First-principles data

compound & space group & functional & result \\
\hline
BaIrSi & P4/nmm & PBEsol & density 7.38 g/cm³; energy above competing phases -38 meV/atom; states at Fermi level 0.62 per eV per atom \\
Ti4Ta2AuC4Cl3 & C2/m & r2SCAN & density 7.48 g/cm³; energy above competing phases 51 meV/atom; cohesive energy 6.32 eV/atom; states at Fermi level 0.31 per eV per atom \\
Ag2ThF6 & P-62m & r2SCAN+rVV10 & density 7.41 g/cm³; energy above competing phases 4 meV/atom; cohesive energy 4.99 eV/atom \\
W10Ga2C9 & P-6m2 & r2SCAN & density 14.61 g/cm³; energy above competing phases 32 meV/atom; cohesive energy 7.46 eV/atom; states at Fermi level 0.13 per eV per atom \\
BaPb6Bi & Fm-3m & r2SCAN+rVV10 & density 10.29 g/cm³; energy above competing phases 121 meV/atom; cohesive energy 3.07 eV/atom; states at Fermi level 0.57 per eV per atom \\
CsGaO2 & I-42d & r2SCAN+rVV10 & density 5.57 g/cm³; energy above competing phases -119 meV/atom; cohesive energy 4.43 eV/atom \\
PaPdGa4Sn & I4/mmm & r2SCAN & density 8.92 g/cm³; energy above competing phases 34 meV/atom; cohesive energy 4.00 eV/atom; states at Fermi level 0.70 per eV per atom \\
1T-vanadium diselenide & P-3m1 & r2SCAN+rVV10 & density 5.63 g/cm³; energy above competing phases 11 meV/atom; cohesive energy 4.29 eV/atom; states at Fermi level 0.45 per eV per atom \\